When the tetragonal SrCo$_2$GeP (1 0 0) surface [I4mm] (thickness t = 5.7 Å) is calculated with PBEsol, the surface energy σ is 1.54 J m⁻². When a phosphorus atom occupying a tellurium lattice site ($\mathrm{P_{Te}}$) (site 2 of 2) in monoclinic Ge$_8$SSe$_5$Te$_2$ [Pm] (substitution level 1/4) is calculated with r2SCAN+rVV10, the a-axis length is 9.062 Å, the b lattice parameter is 3.818 Å, the cell length c is 11.89 Å, the average of the 3 shortest interatomic distances from the doping site is 2.402 Å and the ΔV$_{atom}$/V$_{atom}$ is -3.111 %.